| formula | symmetry | theory | remark | mixing energy relative to YAlO3 and YGaO3 in the R-3c structure [meV atom⁻¹] |
|---|---|---|---|---|
| ordered YAl0.5Ga0.5O3 | R-3 | SCAN | doubtful: it includes the strain energy of another functional's geometry | 3.095 |